Simulation summary

Within r2SCAN+rVV10, bis(2,4-dimethylpentadienyl)ruthenium adsorbed on a full inhibitor layer of (dimethylamino)trimethylsilane (bound by SiMe3(NMe2) → SiC5H14N* + ½ H2; 1.9 per nm²), less one molecule per cell, on Ru(0001) (clean surface) (1.57 nm² cell) (remark: the inhibitors move aside, over an unknown barrier) is found to have a d_min(C_molecule–Ru_surface) of 2.15 Å, a shortest Ru_mol···Ru_surf contact of 2.62 Å, a vertical position of the precursor's Ru atom relative to the topmost non-hydrogen atom of the unperturbed layer, positive above of -2.3 Å and an adsorbate net charge from Bader analysis of -1.00 e.